DFT results

According to r2SCAN meta-GGA, GaMn₂B₂ (space group Cmmm, orthorhombic) has a calculated band gap of 0.00 eV.

According to r2SCAN meta-GGA, ZnIrBa₂ (space group Amm2, orthorhombic) has a reflectance (450 nm) of 48 %, a reflectance (550 nm) of 49 %, a reflectance (633 nm) of 51 % and a reflectance (650 nm) of 50 %.

At the r2SCAN meta-GGA level, PbCs₄Ge₃Cl₁₂ (space group Im3̄m, cubic) shows a r2SCAN gap without the coupling of 1.21 eV.

According to r2SCAN meta-GGA, ZnRhLa (space group C2/m, monoclinic) has a formation energy of -0.65 eV per atom.

At the r2SCAN+U level, Mg2CoNpO6 (space group R3) shows a mean electron effective mass of 4.20 electron masses.

According to r2SCAN meta-GGA, AlAu₄Mg₂Sr (space group R3̄m, rhombohedral) has a plasma frequency of 5.05 eV, a rms Fermi velocity of 6.99 ×10⁵ m/s, a resistivity times mean free path of 15.3 ×10⁻¹⁶ Ω m², a lowest plasma frequency of 3.72 eV, a highest plasma frequency of 5.61 eV and a resistivity times mean free path along best axis of 13.2 ×10⁻¹⁶ Ω m².

At the r2SCAN meta-GGA level, CrCo2ZnC (space group P4/mmm) shows a states at the Fermi level per eV per atom of its element (Cr 3d) of 0.79, a states at the Fermi level per eV per atom of its element (Co 3d) of 1.07, a states at the Fermi level per eV per atom of its element (Zn 3d) of 0.024 and a states at the Fermi level per eV per atom of its element (C 2p) of 0.21.

At the r2SCAN meta-GGA level, IrNd₃O₇ (space group Pm, monoclinic) shows a distance to the next valence band of its spin of 0.05 eV.